Computed values

tetragonal IrCo₂Ni (space group No. 123), at 12 GPa by DFT (PBE) -> volume change -4.804 %
hexagonal Rb₂Te (space group No. 194), at 4.5 GPa by DFT-LDA -> volume change -15.57 %
MgCd2S3 (space group P63mc), at 1.5 GPa by r2SCAN meta-GGA -> volume change -2.328 %
rhombohedral Sn₂Si₃C₄Ge (space group No. 160), at 4.5 GPa by rev-vdW-DF2 -> volume change -4.541 %
rhombohedral Li₂OsFeN₆ (space group No. 148), at 4 GPa by DFT (PBE) -> volume change -2.964 %
rhombohedral Li₂NbOsS₆ (space group No. 148), at 2 GPa by DFT (PBEsol) -> volume change -2.808 %
trigonal GeSn₂C₃ (space group No. 156), at 6 GPa by rev-vdW-DF2 -> volume change -6.766 %
tetragonal SrCaRu₂O₆ (space group No. 121), at 4 GPa by DFT (PBEsol) -> volume change -2.056 %
tetragonal SrBiNO₂ (space group No. 140), at 2.5 GPa by DFT (PBEsol) -> volume change -2.205 %
GeSiO4 (space group P321), at 6 GPa by r2SCAN meta-GGA -> volume change -10.87 %
trigonal TaCrAlC (space group No. 164), at 20 GPa by r2SCAN meta-GGA -> volume change -7.867 %
InGaSe2Te (space group R3m), at 2 GPa by PBE+D3(BJ) -> volume change -3.891 %
tetragonal NbNO (space group No. 109), at 4 GPa by DFT (PBE) -> volume change -2.275 %
rhombohedral TiNb₄C₂N₃ (space group No. 166), at 5 GPa by DFT (PBE) -> volume change -1.644 %
InBiS2 (space group P-6m2), at 3 GPa by DFT (PBEsol) -> volume change -8.428 %
tetragonal Ti₂CO₂ (space group No. 119), at 9 GPa by DFT (PBEsol) -> volume change -11.04 %
trigonal TaMoS₂Se₂ (space group No. 156), at 1.5 GPa by PBE+D3(BJ) -> volume change -2.709 %
InLiO (space group P4/mmm), at 2.5 GPa by DFT (PBEsol) -> volume change -3.150 %
Ta5Al2C3 (space group R-3m), at 4 GPa by DFT (PBE) -> volume change -1.793 %
tetragonal Nb₄Pd₃P₈ (space group No. 115), at 12 GPa by DFT (PBE) -> volume change -6.281 %
tetragonal Sc₂S₂Se (space group No. 119), at 1.5 GPa by DFT-LDA -> volume change -1.960 %
trigonal Mg₂Cd₄Se₃Te₃ (space group No. 156), at 3 GPa by DFT (PBEsol) -> volume change -5.824 %
trigonal Te₂SeO₉ (space group No. 164), at 8 GPa by DFT (PBE) -> volume change -6.021 %
hexagonal AlB₂N₃ (space group No. 187), at 4 GPa by PBE+D3(BJ) (remark: doubtful) -> volume change -9.919 %
PdTe2 (space group P-3m1), at 6 GPa by DFT (PBE) -> volume change -8.123 %
tetragonal CoNiSi₄ (space group No. 123), at 1.5 GPa by DFT (PBEsol) -> volume change -0.811 %
rhombohedral BaZr₃O₆ (space group No. 155), at 10 GPa by DFT (PBEsol) -> volume change -5.846 %
rhombohedral SnSi₇ (space group No. 146), at 3 GPa by DFT (PBEsol) -> volume change -3.439 %
tetragonal SrSnTi₂Se₆ (space group No. 123), at 3 GPa by DFT (PBE) -> volume change -4.226 %
Hf2ZrO6 (space group P-3m1), at 5 GPa by DFT (PBEsol) -> volume change -1.825 %
tetragonal Li₂TiMoO₆ (space group No. 123), at 5 GPa by DFT (PBE) -> volume change -2.633 %
tetragonal MgLaLuO₄ (space group No. 107), at 12 GPa by r2SCAN meta-GGA -> volume change -6.458 %